Formula & Space group & Functional & Electron effective mass [m_e] \\
\hline
NH$_4$AsO$_2$ & No. 14 & r²SCAN+rVV10 & 1.20 \\
SrSc2Se4 & Cmcm & r²SCAN+rVV10 & 0.58 \\
MgMn$_2$Fe$_2$(PO$_4$)$_4$ & No. 1 & r²SCAN+U & 8.60 \\
Ta$_3$TeIBr$_6$ & No. 156 & r²SCAN+rVV10 & 2.50 \\
Fr3PaS4 & Cmmm & r²SCAN+rVV10 & 5.40 \\
MgGeAs$_2$ & No. 122 & DFT-r2SCAN & 0.12 \\
LiPSeS$_2$ & No. 12 & DFT-r2SCAN & 1.30 \\
Na$_5$SnAs$_3$ & No. 14 & DFT-r2SCAN & 0.14 \\
Ba2ScPaS6 & P21/c & r²SCAN+rVV10 & 20.00 \\
ordered ZnTe$_{0.5}$Se$_{0.5}$ & No. 156 & r²SCAN+rVV10 & 0.15 \\
RbSm$_2$CuSe$_4$ & No. 63 & r²SCAN+rVV10 & 0.59 \\
In2GeF6 & Fm-3m & DFT-r2SCAN & 0.55 \\
TlSnPS4 & Pna21 & r²SCAN+rVV10 & 0.63 \\
Dy$_2$SiO$_4$Se & No. 57 & DFT-r2SCAN & 1.50 \\
Gd$_3$SbO$_7$ & No. 63 & DFT-r2SCAN & 0.62 \\
SrMnF$_6$ & No. 163 & r²SCAN+U & 38.00 \\
TlAgPuS$_3$ & No. 63 & DFT-r2SCAN & 6.80 \\
BiF3 & P-3c1 & DFT-r2SCAN & 2.30 \\
MnInCl3 & C2/m & r²SCAN+U+rVV10 & 0.99 \\
Ba$_5$Sc$_6$O$_{14}$ & No. 36 & DFT-r2SCAN & 0.54 \\
RbK2TaTe4 & I-42m & r²SCAN+rVV10 & 0.93 \\
HoHO & No. 216 & DFT-r2SCAN & 0.63 \\
AgRhCl$_4$ & No. 12 & r²SCAN+rVV10 & 1.70 \\
La11Y5O24 & C2 & DFT-r2SCAN & 0.69 \\